Si: the Si(001) surface with 1 C, 2 F and 1 H added, and 1 Si removed, structure ec4532 by PBEsol -> ΔE vs. initial structure -7.10 eV